Q: What does harmonic transition-state theory on r2SCAN+rVV10//rev-vdW-DF2 give for scission of surface-bound CHC into surface-bound CH and a carbon adatom on Co(0001) (remark: the same calculation in rev-vdW-DF2 missed its lab check on barriers; its magnetic state may differ from rev-vdW-DF2's)?
A: The log10 of the forward rate constant in s⁻¹ (200 °C) is -6.2, the log10 of the forward rate constant in s⁻¹ (300 °C) is -2.9, the log10 of the forward rate constant in s⁻¹ (400 °C) is -0.5 and the log10 of the backward rate constant in s⁻¹ (300 °C, per site at unit coverages) is 7.8.

Task: estimate the rev-vdW-DF2//r2SCAN+rVV10 result for the reaction CCTBA → Co2(CO)6* + C6H10* (CCTBA = dicobalt hexacarbonyl tert-butylacetylene) on bare (0001) face of ruthenium (1.01 nm² surface unit cell) (remark: not checked against measurements; other bonds change too).
Answer: reaction energy (from the separated reactants to the adsorbed products, with the surface annealed) -6.57 eV

Task: estimate the PBEsol + Boltzmann transport with a constant mean free path result for YNi<sub>2</sub> (Fd-3m, no. 227) (at the r2SCAN equilibrium geometry) (remark: not checked against measurements).
Answer: transverse orbital magnetoresistance Δρ/ρ (averaged over three axes, with field times mean free path at 100 T nm) 3.1 %, transverse orbital magnetoresistance Δρ/ρ (averaged over three axes, with field times mean free path at 1000 T nm) 60 %, longitudinal orbital magnetoresistance Δρ/ρ (averaged over three axes, with field times mean free path at 100 T nm) 0.68 % and longitudinal orbital magnetoresistance Δρ/ρ (averaged over three axes, with field times mean free path at 1000 T nm) 9.3 %

Task: estimate the r2SCAN meta-GGA result for the (21-31) twin boundary in hcp Os (remark: not checked against measurements).
Answer: work of separation to the crystal's plain, relaxed faces 6.08 J/m² and work of cleaving the perfect crystal on the boundary's planes 8.42 J/m²

Task: estimate the r2SCAN meta-GGA result for Ge (Fd-3m) with Sn on 3.12% of the Ge sites (1.4×10²¹ cm⁻³) (periodic array of neutral dopants, at the undoped r2SCAN lattice, no spin-orbit coupling, conduction band edge taken at L) (remark: not checked against measurements).
Answer: number of free carriers per dopant in the host's bands 0.00

Task: estimate the HSE06 hybrid DFT result for the H interstitial in cassiterite (SnO<sub>2</sub>) (in the q = +1 charge state).
Answer: distance from H to Sn (the nearest Sn) 2.42 Å, stretching force constant between H and Sn (the nearest Sn) 2.6 eV/Å², distance from H to O (the 5th to 6th nearest O) 2.49 Å, stretching force constant between H and O (the 5th to 6th nearest O) -0.5 eV/Å², distance from H to Sn (the 2nd to 3rd nearest Sn) 2.58 Å and stretching force constant between H and Sn (the 2nd to 3rd nearest Sn) 1.9 eV/Å²

Q: What does DFT (PBEsol) give for the exchange of a solute Nb atom with a neighboring Al vacancy in Al (Fm-3m, no. 225) (jump vector (0, 0.5, 0.5) in fractional coordinates, jump length 2.83 Å) (remark: not checked against measurements)?
A: The energy barrier is 1.61 eV.

Q: What does transition-state theory on optB88-vdW//r2SCAN+rVV10 give for the reaction O-H* + MoF6 → O-MoF5* + HF on native-oxide model for ruthenium consisting of a disordered RuO<sub>2</sub> layer on Ru(0001) with 3.8 OH per square nanometre (1.57 nm² periodic slab, gas held at 10 Pa) (remark: not checked against measurements; its electronic state is in doubt; one patch of a glass that a learned potential made; the reference surface relaxed to a lower form)?
A: The Arrhenius activation energy of desorption of the gaseous product (250 °C) is 0.59 eV and the log10 of the rate constant of desorption of the gaseous product in s⁻¹ (250 °C) is 10.2.